Within DFT-PBEsol, the (100) facet of strontium zinc bismuth antimonide SrZnBiSb [I4/mmm, tetragonal] (6.7 Å film) is found to have a workfunction of 3.97 eV. Within DFT-PBEsol, Mn$_2$V$_2$Cr$_3$Ru intermetallic [Pmmm, orthorhombic] (remark: doubtful) is found to have a mean nearest-neighbour (NN) distance of manganese for a coordination number of 8 of 2.485 angstrom. the orthorhombic vanadium(V) oxide(100) surface [Pmmn, orthorhombic] (5.3 Å film) was studied in DFT (LDA) (remark: doubtful: it includes the strain energy of another functional's geometry), where its specific surface energy equals 0.54 J m⁻². Within DFT-r2SCAN, the (101) surface of Y6In3O2 [I4/mmm] (13.7 Å film) is found to have an avg. NN distance r$_{NN}$ of 2.554 angstrom, an extent of the slab's atomic coordinates along the surface normal of 12.78 angstrom and a minimum distance between any two atoms of 2.244 angstrom.